{"compound": "Sn₂Si₃Ge₅", "space_group": "R3m, #160", "method": "r2SCAN", "remark": "doubtful: it includes the strain energy of another functional's geometry", "formation energy [eV/atom]": 0.08}
{"compound": "LiAgS", "space_group": "Cmcm, #63", "method": "MACE-MPA-0+D3(BJ) (machine-learned potential)", "formation energy [eV/atom]": -0.69}
{"compound": "Hg₂STe", "space_group": "Pmmn, #59", "method": "PBEsol", "formation energy [eV/atom]": -0.06}
{"compound": "Sr2HfTiO6", "space_group": "P4/mbm", "method": "RPBE", "remark": "doubtful: it includes the strain energy of another functional's geometry", "formation energy [eV/atom]": -3.03}
{"compound": "Nb₃TaAs₂P₂", "space_group": "Cm, #8", "method": "PBE", "remark": "doubtful: it includes the strain energy of another functional's geometry", "formation energy [eV/atom]": -0.80}
{"compound": "Pd₃As₂Se₂", "space_group": "C2/m, #12", "method": "PBEsol", "formation energy [eV/atom]": -0.26}
{"compound": "FeMnCr₂", "space_group": "P4/mmm, #123", "method": "PET-OMat-S (machine-learned potential)", "formation energy [eV/atom]": 0.10}
{"compound": "AlInO₃", "space_group": "R3c, #161", "method": "PBEsol", "formation energy [eV/atom]": -2.27}
{"compound": "TiNb₃Se₈", "space_group": "C2/m, #12", "method": "PBE", "formation energy [eV/atom]": -0.74}
{"compound": "SnZnGe₂O₄", "space_group": "I4mm, #107", "method": "rev-vdW-DF2", "formation energy [eV/atom]": -1.31}
{"compound": "AuYNa₂Cl₆", "space_group": "Fm3̄m, #225", "method": "PET-MAD-S 1.6 (machine-learned potential)", "formation energy [eV/atom]": -1.69}
{"compound": "Pb₆SSe₅", "space_group": "P2/m, #10", "method": "SevenNet-l3i5 (machine-learned potential)", "formation energy [eV/atom]": -0.56}
{"compound": "Al₄W₉Ti₃", "space_group": "C2, #5", "method": "revTPSS", "remark": "doubtful: it includes the strain energy of another functional's geometry", "formation energy [eV/atom]": -0.10}
{"compound": "orthorhombic-I HfO₂", "expt.": "HfO2 (monoclinic, P21/c): formation enthalpy -1144.7 kJ/mol (298 K)", "method": "LDA", "remark": "doubtful: it includes the strain energy of another functional's geometry", "formation energy [eV/atom]": -4.04}
{"compound": "Co₂Te₃", "space_group": "R3̄, #148", "method": "PBE", "remark": "doubtful", "formation energy [eV/atom]": -0.17}
{"compound": "Bi₂DyO₄F", "space_group": "P4/mmm, #123", "method": "PBE", "formation energy [eV/atom]": -2.11}
{"compound": "GeZrO₄", "space_group": "Pmn2₁, #31", "method": "SevenNet-l3i5 (machine-learned potential)", "formation energy [eV/atom]": -2.39}
{"compound": "CdGePAs", "space_group": "R3m, #160", "method": "PBEsol", "formation energy [eV/atom]": 0.09}
{"compound": "ScLa₅O₉", "space_group": "R3, #146", "method": "PBE", "formation energy [eV/atom]": -3.39}
{"compound": "GaInAg₄La₂", "space_group": "R3̄m, #166", "method": "r2SCAN+D3(BJ)", "remark": "doubtful: it includes the strain energy of another functional's geometry", "formation energy [eV/atom]": -0.33}
{"compound": "AlGaAs₂", "space_group": "P3m1, #156", "method": "LDA", "formation energy [eV/atom]": -0.40}
{"compound": "cubic LaAlO3", "space_group": "Pm-3m", "expt.": "LaAlO3 (perovskite, R-3c): formation enthalpy -1801.6 kJ/mol (298 K)", "method": "SevenNet-0 (machine-learned potential)", "formation energy [eV/atom]": -3.34}
{"compound": "Mn2Ni4InGa", "space_group": "R-3m", "method": "r2SCAN", "remark": "doubtful: it includes the strain energy of another functional's geometry", "formation energy [eV/atom]": -0.30}
{"compound": "Mn₂EuCSi", "space_group": "Cmcm, #63", "method": "PBE+U", "formation energy [eV/atom]": -0.17}